| crystal | symmetry | case | functional | remark | result |
|---|---|---|---|---|---|
| bare Ru(0001) surface | - | C atom (in C6H13S; bonded to 2 H, C and S) of reacted HexSH (split into C6H13S (on Ru) and H (on Ru)), surface concentration Γ = 0.99 nm⁻² | r²SCAN+rVV10 | other products may be lower | C–H bond length 1.09 angstrom; internuclear distance of the carbon-carbon bond 1.52 angstrom; C–S bond length 1.85 angstrom; height along the surface normal, measured from the adsorbate-free slab's topmost heavy atom 3.5 angstrom |
| Si(111) surface with each outermost Si atom capped by one H atom | - | C atom (in C2H5; bonded to 2 H and C, and to Si of the surface) of reacted C2H4 (turned into C2H5 (with H from the slab, on Si)), surface concentration Γ = 0.87 nm⁻² | r²SCAN+rVV10 | other products may be lower | C–H bond length 1.10 angstrom; internuclear distance of the carbon-carbon bond 1.53 angstrom; d(C–Si_surf) 1.90 angstrom; height along the surface normal, measured from the adsorbate-free slab's topmost heavy atom 2.0 angstrom |
| α-cristobalite SiO₂(101) surface with 4.9 single silanol groups per nm² | - | C atom (in C8H13HfO; bonded to 3 H and O) of the adsorbed product of the step O-H* + Hf(MeCp)2Me(OMe) → O-Hf(MeCp)Me(OMe)* + MeCpH, surface concentration Γ = 0.61 nm⁻² | r²SCAN+rVV10 | the product may have lower forms | C–H bond length 1.09 angstrom; C–O bond length 1.41 angstrom; height along the surface normal, measured from the adsorbate-free slab's topmost heavy atom 1.7 angstrom |
| clean CoSi₂(111) surface with Si–Co–Si trilayer termination | - | C atom (bonded to H and 2 C; one of 3 alike) of intact adsorbed pyridine, surface concentration Γ = 0.91 nm⁻² | r²SCAN+rVV10 | - | C–H bond length 1.08 angstrom; shortest C-C bond distance 1.38 angstrom; longest C–C bond length 1.39 angstrom; height along the surface normal, measured from the adsorbate-free slab's topmost heavy atom 4.0 angstrom |
| surface-hydroxylated m-HfO₂(-111) (2.3 OH_t and 2.3 OH_br per nm²) | - | C atom (bonded to H and 2 O) of intact adsorbed HCOOH, surface concentration Γ = 0.76 nm⁻² | r²SCAN+rVV10 | at best metastable, as a reacted form is lower | C–H bond length 1.09 angstrom; distance from C to its nearest bonded O neighbour 1.23 angstrom; longest C-O bond distance 1.29 angstrom; height along the surface normal, measured from the adsorbate-free slab's topmost heavy atom 1.2 angstrom |
| bare InP (110) substrate | - | C atom (bonded to 3 H and C) of intact adsorbed acetic acid, surface concentration Γ = 0.68 nm⁻² | r²SCAN+rVV10 | - | C–H bond length 1.09 angstrom; internuclear distance of the carbon-carbon bond 1.49 angstrom; height along the surface normal, measured from the adsorbate-free slab's topmost heavy atom 2.7 angstrom |
| Si₀.₅Ge₀.₅(100)-(2×1):H with one H per dimer atom | - | C atom (in C2H5; bonded to 3 H and C) of reacted C2H4 (turned into C2H5 (with H from the slab, on Si)), surface concentration Γ = 0.82 nm⁻² | r²SCAN+rVV10 | one random arrangement of the alloy; other products may be lower | C–H bond length 1.09 angstrom; internuclear distance of the carbon-carbon bond 1.53 angstrom; height along the surface normal, measured from the adsorbate-free slab's topmost heavy atom 2.6 angstrom |
| bare Mo(110) surface | - | C atom (in CH3In; bonded to 3 H and In) of reacted InMe3 (split into CH3In (on Mo) and 2 × CH3 (on Mo)), surface concentration Γ = 0.89 nm⁻² | r²SCAN+rVV10 | other products may be lower | C–H bond length 1.09 angstrom; C–In bond length 2.16 angstrom; height along the surface normal, measured from the adsorbate-free slab's topmost heavy atom 4.4 angstrom |
| bare Ir(111) | - | C atom (in CH3; bonded to 3 H, and to Ir of the surface; one of 2 alike) of reacted GaMe3 (split into CH3Ga (on Ir) and 2 × CH3 (on Ir)), coverage 0.98 per nm² | r²SCAN+rVV10 | other products may be lower | C–H bond length 1.09 angstrom; d(C–Ir_surf) 2.11 angstrom; height along the surface normal, measured from the adsorbate-free slab's topmost heavy atom 2.2 angstrom |
| bare RuAl (110) substrate | - | C atom (bonded to H, 2 C and Ru; C-C 1.44 to 1.46 Å, C-Ru 2.12 Å; one of 2 alike) of intact adsorbed Ru(EtCp)2, surface concentration Γ = 1.00 nm⁻² | r²SCAN+rVV10 | partly dissociated, with a bond stretched by over 18%; at best metastable, as a reacted form is lower | C–H bond length 1.09 angstrom; height along the surface normal, measured from the adsorbate-free slab's topmost heavy atom 3.4 angstrom |
| gaseous N,N'-di-tert-butylacetamidine (HtBu-amd) | - | C atom (bonded to 3 H and C; C-C 1.53 Å; the 3rd highest in binding energy of 3 such; one of 2 alike), isolated gas-phase molecule | r²SCAN+rVV10 | - | C–H bond length 1.09 angstrom |
| bare W(110) surface | - | C atom (in C6H5S; bonded to H and 2 C, and to W of the surface; C-C 1.44 to 1.47 Å, C-surface W 2.20 Å; one of 2 alike) of reacted PhSH (split into C6H5S (on W) and H (on W)), surface concentration Γ = 0.88 nm⁻² | r²SCAN+rVV10 | other products may be lower | C–H bond length 1.08 angstrom; height along the surface normal, measured from the adsorbate-free slab's topmost heavy atom 2.3 angstrom |
| 4H-SiC | - | carbon-hydrogen pair (Cᵢ–Hᵢ), 4H polytype, -1 charge state, C1 symmetry | DFT (r2SCAN) | further local modes may be missing | carbon–hydrogen bond distance in the defect center 1.087 angstrom; total magnetic moment (spin contribution) 0 μB |
| bare NiAl(110) | - | C atom (in a molecule with no bond to the surface; bonded to 3 H and C; one of 2 alike) of intact adsorbed Ru(EtCp)2, coverage 1.08 per nm² | r²SCAN+rVV10 | - | C–H bond length 1.09 angstrom; internuclear distance of the carbon-carbon bond 1.52 angstrom; height along the surface normal, measured from the adsorbate-free slab's topmost heavy atom 4.0 angstrom |
| gaseous 2,2,6,6-tetramethyl-3,5-heptanedione (enol) (Hthd) | - | C atom (bonded to 3 H and C; C-C 1.53 Å), isolated gas-phase molecule | r²SCAN+rVV10 | - | C–H bond length 1.09 angstrom |
| hydroxylated hexagonal La2O3(0001), with 10.0 OH per nm² | - | C atom (in C6H16HfN2; bonded to 3 H and C; one of 2 alike) of the adsorbed product of the step O-H* + O-Hf(NEtMe)3* → (O)2Hf(NEtMe)2* + HNEtMe (earlier: Hf(NEtMe)4 binds at O-H and loses NEtMe as HNEtMe), coverage 0.83 per nm² | r²SCAN+rVV10 | one of several forms of this termination; the surface is metastable, as it has a lower form; the product may have lower forms | C–H bond length 1.09 angstrom; internuclear distance of the carbon-carbon bond 1.53 angstrom; height along the surface normal, measured from the adsorbate-free slab's topmost heavy atom 2.7 angstrom |
| amorphous Al₂O₃ with a surface fluorine density of 7.2 nm⁻² | - | C atom (bonded to 3 H and C; C-C 1.53 Å) of intact adsorbed AlEt3, surface concentration Γ = 0.90 nm⁻² | r²SCAN+rVV10 | one small patch, and a learned potential made the glass; the surface is metastable, as it has a lower form; partly dissociated, with a bond stretched by over 18%; a bond of the surface opens | C–H bond length 1.09 angstrom; height along the surface normal, measured from the adsorbate-free slab's topmost heavy atom 1.5 angstrom |
| amorphous InGaZnO₄ with 6.9 OH groups/nm² | - | C atom (bonded to H and 2 C; one of 4 alike) of intact adsorbed InCp, surface concentration Γ = 0.86 nm⁻² | r²SCAN+rVV10 | one small patch, and a learned potential made the glass; the surface is metastable, as it has a lower form; partly dissociated, with a bond stretched by over 18% | C–H bond length 1.08 angstrom; shortest C-C bond distance 1.39 angstrom; longest C–C bond length 1.43 angstrom; height along the surface normal, measured from the adsorbate-free slab's topmost heavy atom -0.8 angstrom |
| clean (001)-oriented C54 TiSi₂ surface | - | C atom (bonded to 3 H and C) of intact adsorbed C2H6, surface concentration Γ = 0.64 nm⁻² | r²SCAN+rVV10 | the thin slab distorts; the surface is metastable, as it has a lower form | C–H bond length 1.09 angstrom; internuclear distance of the carbon-carbon bond 1.52 angstrom; height along the surface normal, measured from the adsorbate-free slab's topmost heavy atom 3.6 angstrom |
| bare TiN (100) substrate | - | C atom (bonded to H and 2 C) of intact adsorbed hexafluoroacetylacetone (enol), surface concentration Γ = 0.86 nm⁻² | r²SCAN+rVV10 | at best metastable, as a reacted form is lower | C–H bond length 1.08 angstrom; shortest C-C bond distance 1.37 angstrom; longest C–C bond length 1.46 angstrom; height along the surface normal, measured from the adsorbate-free slab's topmost heavy atom 2.5 angstrom |
| gaseous isobutane | - | C atom (bonded to H and 3 C), isolated molecule | r²SCAN+rVV10 | - | C–H bond length 1.10 angstrom; internuclear distance of the carbon-carbon bond 1.53 angstrom |
| monoclinic ZrO2 | P21/c | C on O's site next to interstitial H, charge +3, at a 3-fold site of O, C1 symmetry | HSE06 at r²SCAN's lattice | - | carbon–hydrogen bond distance in the defect center 1.089 angstrom |